rhombohedral SnMnO$_{3}$ [R32, #155] by PW91 (remark: not the ground state; doubtful) -> N(E) within ~0.4 eV of E$_{F}$ 0.126 states/eV per atom, spin polarisation in the vicinity of the Fermi level 67.26 %
C49 ZrSi$_{2}$, neutral zirconium vacancy defect (VZr), calculated in a cell of 54 atoms by LDA -> N(E) within ~0.4 eV of E$_{F}$ 0.224 states/eV per atom
orthorhombic NbVO$_{4}$ [Imm2, #44], neutral vanadium vacancy defect (Va$_\text{V}$), calculated in a cell of 24 atoms by LDA -> N(E) within ~0.4 eV of E$_{F}$ 0.331 states/eV per atom, spin polarisation in the vicinity of the Fermi level 60.17 %, net magnetic moment of the simulation cell (spin only) 2.825 Bohr magnetons, largest on-site spin moment 0.925 Bohr magnetons
trigonal ZnAu$_{2}$SiO$_{4}$ [P$\bar{3}$m1, #164], neutral zinc vacancy defect (VZn), calculated in a cell of 32 atoms by PBE (remark: doubtful) -> N(E) within ~0.4 eV of E$_{F}$ 0.661 states/eV per atom
orthorhombic W$_{3}$VZr$_{2}$Si$_{3}$ [Amm2, #38] by r2SCAN -> N(E) within ~0.4 eV of E$_{F}$ 0.658 states/eV per atom, ZrWSi–VWSi mixing energy (P$\bar{6}$2m endmembers as reference) 33.37 meV atom⁻¹
orthorhombic Sn$_{6}$V$_{4}$Nb$_{2}$Y [C222, #21] by LDA -> N(E) within ~0.4 eV of E$_{F}$ 0.633 states/eV per atom
cubic Pb$_{3}$Ag [Fm$\bar{3}$m, #225] by PBEsol -> N(E) within ~0.4 eV of E$_{F}$ 0.569 states/eV per atom, maximum phonon frequency at Γ (simulation cell) 74.88 1/cm
tetragonal Ta$_{2}$RuFePb$_{4}$O$_{12}$ [I4/mmm, #139] by PBEsol -> N(E) within ~0.4 eV of E$_{F}$ 0.183 states/eV per atom, spin polarisation in the vicinity of the Fermi level -65.76 %, largest on-site spin moment 3.502 Bohr magnetons
rhombohedral Pb$_{2}$La$_{3}$Ca$_{3}$ [R$\bar{3}$m, #166], neutral lanthanum vacancy defect (VLa), calculated in a cell of 32 atoms by PBEsol -> N(E) within ~0.4 eV of E$_{F}$ 0.886 states/eV per atom
rhombohedral TiRu [R$\bar{3}$m, #166] by PBE -> N(E) within ~0.4 eV of E$_{F}$ 0.288 states/eV per atom
hexagonal NbTaS$_{2}$Te$_{2}$ [P$\bar{6}$m2, #187] by PBE -> N(E) within ~0.4 eV of E$_{F}$ 0.738 states/eV per atom
trigonal VSiC$_{2}$ [P3m1, #156], indium substituting for silicon (In$_\text{Si}$) (site 2 of 2), substituted fraction x = 1/8 by LDA (remark: doubtful: the average over energy may be far from the value at the Fermi level itself, and can even change the other way) -> N(E) within ~0.4 eV of E$_{F}$ 0.446 states/eV per atom
rhombohedral MoZr$_{4}$C$_{5}$ [R$\bar{3}$m, #166], selenium substituting for carbon (SeC) (site 3 of 3), dopant: Se, 20% by PBEsol -> N(E) within ~0.4 eV of E$_{F}$ 0.457 states/eV per atom
InVP₂I₂ [P6̄m2, No. 187] by r²SCAN+rVV10 -> N(E) within ~0.4 eV of E$_{F}$ 0.435 states/eV per atom
rock-salt InN [Fm$\bar{3}$m, #225] by PBE -> N(E) within ~0.4 eV of E$_{F}$ 0.025 states/eV per atom
monoclinic Cu$_{3}$Se$_{2}$ [Cm, #8] by optB88-vdW -> N(E) within ~0.4 eV of E$_{F}$ 0.566 states/eV per atom
TiSi [Cmmm], neutral N interstitial, 32-atom cell by LDA -> N(E) within ~0.4 eV of E$_{F}$ 0.598 states/eV per atom
monoclinic SiGe$_{7}$ [Cm, #8], neutral silicon vacancy defect (VSi), calculated in a cell of 32 atoms by PBE -> N(E) within ~0.4 eV of E$_{F}$ 0.146 states/eV per atom
rhombohedral AlAuTe$_{2}$ [R3m, #160] by PBEsol -> N(E) within ~0.4 eV of E$_{F}$ 0.221 states/eV per atom
tetragonal NbTi$_{3}$N$_{4}$ [P4/mmm, #123], neutral carbon at an interstitial site (C$_\text{i}$), calculated in a cell of 32 atoms by PBE -> N(E) within ~0.4 eV of E$_{F}$ 0.410 states/eV per atom
ScAgSn [P-62m], Pb substituting for Ag, 16.7% Pb by r²SCAN+SOC -> N(E) within ~0.4 eV of E$_{F}$ 0.505 states/eV per atom
PbSnZnSe3 [P3m1], neutral Zn vacancy, 24-atom cell by rev-vdW-DF2 -> N(E) within ~0.4 eV of E$_{F}$ 0.215 states/eV per atom
orthorhombic RuAlLa [Imma, #74], neutral ruthenium vacancy defect (VRu), biaxially strained by +2.25% in the (001) plane (ordered-cell indices), supercell of 24 atoms by revPBE -> N(E) within ~0.4 eV of E$_{F}$ 0.689 states/eV per atom
RhAl3 [Pm-3m], neutral H interstitial, 32-atom cell by PBE -> N(E) within ~0.4 eV of E$_{F}$ 0.332 states/eV per atom